| crystal | space group | theory | result |
|---|---|---|---|
| YHfPt | Pnma | r2SCAN | field gradient Vzz (Pt) 26.4 ×10²¹ V/m²; field gradient's asymmetry (Pt) 0.08 |
| La3IrAu | P-1 | r2SCAN | field gradient Vzz (Ir) -13.7 ×10²¹ V/m²; field gradient's asymmetry (Ir) 0.61; quadrupole coupling size (Ir) 269 MHz; highest NQR line (Ir) 143 MHz; field gradient Vzz (Au) 15.6 ×10²¹ V/m²; field gradient's asymmetry (Au) 0.64 |
| Ba2AgAu6Si | R-3m | r2SCAN | field gradient Vzz (Au) -24.4 ×10²¹ V/m²; field gradient's asymmetry (Au) 0.07; quadrupole coupling size (Au) 323 MHz; highest NQR line (Au) 161 MHz |
| LiAg$_{2}$IrF$_{8}$ | P2/m | r²SCAN+rVV10 | field gradient Vzz (Ir) -30.5 ×10²¹ V/m²; field gradient's asymmetry (Ir) 0.19; quadrupole coupling size (Ir) 601 MHz; highest NQR line (Ir) 302 MHz |
| Pd$_{3}$AuIn | Cmcm | r2SCAN | field gradient Vzz (Au) -13.7 ×10²¹ V/m²; field gradient's asymmetry (Au) 0.29; quadrupole coupling size (Au) 182 MHz; highest NQR line (Au) 92.1 MHz |
| La$_{3}$Au$_{2}$Si$_{3}$ | Cmcm | r2SCAN | field gradient Vzz (Au) 37.5 ×10²¹ V/m²; field gradient's asymmetry (Au) 0.16; quadrupole coupling size (Au) 496 MHz; highest NQR line (Au) 249 MHz |
| CoPdPt$_{2}$ | R$\bar{3}$m | r2SCAN | field gradient Vzz (Co) 1.43 ×10²¹ V/m²; quadrupole coupling size (Co) 14.5 MHz; highest NQR line (Co) 3.11 MHz |
| IrPd$_{3}$In$_{4}$ | P4/mmm | r2SCAN | field gradient Vzz (Ir) 1.54 ×10²¹ V/m²; field gradient's asymmetry (Ir) 0.00; quadrupole coupling size (Ir) 30.4 MHz; highest NQR line (Ir) 15.2 MHz |
| Cu2HgSnS4 | I-42m | r2SCAN | field gradient Vzz (Hg) 2.44 ×10²¹ V/m²; field gradient's asymmetry (Hg) 0.00 |
| BaIrZn$_{2}$ | Cmcm | r2SCAN | field gradient Vzz (Ir) 22.1 ×10²¹ V/m²; field gradient's asymmetry (Ir) 0.17 |
| SrYAuTe$_{2}$Se | Cmcm | r²SCAN+rVV10 | field gradient Vzz (Au) -5.39 ×10²¹ V/m²; field gradient's asymmetry (Au) 0.71; quadrupole coupling size (Au) 71.3 MHz; highest NQR line (Au) 38.6 MHz |
| Rh$_{4}$Ir | I4/m | r2SCAN | field gradient Vzz (Ir) 0.99 ×10²¹ V/m²; field gradient's asymmetry (Ir) 0.00; quadrupole coupling size (Ir) 19.5 MHz; highest NQR line (Ir) 9.75 MHz |